Simulation summary

beta-N4Si3 (space group P6_3/m, No. 176), zirconium replacing silicon (Zr_{Si}), charge 0, atom: N with 3 Si at 1.76 to 1.77 Å and 1 Zr at 2.83 Å, 2.8 Å from the defect
functional: PBEsol ΔSCF on r²SCAN geometries
remark: such values missed their lab check
ΔE_B(N 1s) relative to the same site in the perfect lattice: 0.39 eV
N 1s core-level binding energy shift relative to the average over N sites in the perfect crystal: 0.48 eV

wurtzite GaN (space group P6_3mc, No. 186), nitrogen self-interstitial neighboring hydrogen in an interstitial position (N_{i}–H_{i}), charge +1, spin 1/2, about C1 symmetry, nucleus: N with 1 H at 1.03 Å, 1 N at 1.34 Å and 2 Ga at 1.97 to 1.99 Å, part of the defect, 1.34 Å from the atom with the most spin
functional: PBEsol on HSE06 geometries
isotropic hyperfine parameter A_iso of ¹⁴N: 1.66 MHz
¹⁴N dipolar HFCC A_dip (A∥ = A_iso + 2A_dip): 10.9 MHz
¹⁴N nuclear quadrupole coupling constant: 2.62 MHz
N↑ − N↓ in the atom's Voronoi cell: 0.172 electrons

Mo3Si (space group Pm-3n, No. 223), self-supporting film (orientation (110), thickness 0.78 nm), atomic layers: 9, termination: Si on both faces
functional: DFT (r2SCAN)
remark: this method missed its lab check on elements' work functions
work function: 4.57 eV

hydroxylated (0001) slab of wurtzite ZnO (bridging OH: 5.6 nm⁻²), surface O atom (bonded to H and 2 Zn; accepting an H bond from O; 0.2 Å above the adsorbate-free surface's top heavy atom) beside the adsorbed product of the step O-H* + InMe3 → O-InMe2* + CH4, adsorption density 0.92 nm⁻²
functional: HSE06 ΔSCF on r²SCAN+rVV10 geometries
remark: its lab check passed, but had no case like this; the slab has an unscreened polarization field; the slab's own field lowers the top's lines by roughly 0.2 eV against the substrate's; the product may have lower forms
oxygen 1s ionisation energy referred to the adsorbate-free surface's vacuum level after calibration against a single measured line: 534.42 eV
O 1s binding energy shift relative to the substrate peak: 1.30 eV

gaseous Hf(MeCp)Me(OMe), name: methoxo(methyl)(methylcyclopentadienyl)hafnium
functional: ωB97M-V//ωB97X-D3(BJ)
Hf 5d component of the MO emptied upon vertical ionization: 65 %
Hf 6s component of the MO emptied upon vertical ionization: 24 %
C 2p component of the MO emptied upon vertical ionization: 6 %
ionized-orbital character not attributable to occupied free-atom shells (vertical ionization): 5 %
r.m.s. radius of the orbital that loses an electron on vertical ionisation: 1.7 angstrom

aqueous-phase complexation reaction Ti(OH)4(H2O)2 + C3H7NO2 ⇌ Ti(C3H6NO2)(OH)3(H2O) + 2 H2O, ligand, in any protonation state: β-alaninate
functional: ωB97M-V/C-PCM//B3LYP-D4 with no outer waters
remark: not checked against measurements, and ωB97M-V/SMD's mean absolute error on binding constants is 8.1 log units
log10(K_eq) at T = 25 °C: 6.7

gaseous (CF3)2C=CH2, name: hexafluoroisobutene
functional: r²SCAN-D4//ωB97X-D3(BJ)
adiabatic IE: 11.07 eV

hcp Ru (space group P63/mmc), interstitial F, in the lowest form on its migration path
functional: DFT (r2SCAN)
remark: the same calculation in PBEsol missed its lab check
relaxation volume: 13.5 Å³

single Ag atom on freestanding graphene with a H-terminated four-atom hole (one C and its three neighbours), one H on each of 6 rim atoms
functional: RPBE on r²SCAN+rVV10 geometries
remark: not checked against measurements
trans-sheet penetration energy barrier measured from the as-landed position: 1.00 eV

bare (-111) surface of monoclinic HfO2, O atom (in C5H7O2; bonded to C, and to Hf of the surface; one of 2 alike) of reacted acetylacetone (enol) (split into C5H7O2 (on Hf) and H (on O)), adsorption density 0.76 nm⁻²
functional: r²SCAN ΔSCF on r²SCAN+rVV10 geometries
remark: not checked against measurements; other products may be lower
O 1s CLS w.r.t. the C-bound O site of gas-phase H(acac): -0.42 eV
initial-state part of the O 1s shift (relative to O bonded to C in gaseous Hacac): 0.90 eV
final-state (screening) part of the O 1s shift (relative to O bonded to C in gaseous Hacac): -1.32 eV

Na_In defect in a free-standing InSe monolayer
functional: hybrid DFT (HSE06)
remark: the same atoms are lower as another defect; one charge is never the lowest in HSE06 (negative U); a charge is only barely stable; such values missed their lab check
(+2/+1) CTL above the VBM: 0.29 eV
(+2/+1) CTL below the CBM: 1.98 eV
ε(+2/+1) − E_vac: -6.15 eV

3L WSe2 (AbA/BcB/AbA), stacking written from the bottom layer up, anion sites capitalized, field D/ε0 applied normal to the layers, positive toward the top, no relaxation in the field, top vacuum referenced to bottom vacuum after subtracting the applied potential ramp
functional: rev-vdW-DF2
remark: not checked against measurements
potential step ΔV under a vertical field of 2 V/nm: 3402.2 mV